Calculated properties

formula; space group; system; theory; remark; result
In3Ga2P2Sb3; Cm; -; r²SCAN; -; "unit-cell parameter a 7.502 Å; length of lattice vector b 4.331 Å; c-axis length 17.98 Å"
Pt3Cu2; R-3m; (0001) surface, 10.8 Å film; r2SCAN+SOC; doubtful: it includes the strain energy of another functional's geometry; surface energy per unit area 1.10 J/m^2